Simulation summary

Crystal; System; Functional; Remark; Barrier height ΔE‡ above the adsorbed pre-reaction complex [eV]; Saddle-point energy relative to the separated-reactant asymptote [eV]
fluorinated α-Al2O3(0001), with 5.1 terminal F and 5.1 bridging F per nm²; etch step *AlF2 + HF(g) → *AlF2-F + H (on 1 O) (HF splitting its H-F bond), 1.37 nm² cell; r2SCAN+rVV10; "not checked against measurements; a higher saddle may lie on the way"; 0.70; -0.22